The (11-20) surface of Cd2ZnTe3 (P3m1) (6.8 Å film) was studied in PET-MAD-S 1.6+D3(BJ) (machine-learned potential), where its surface energy equals 0.42 J/m².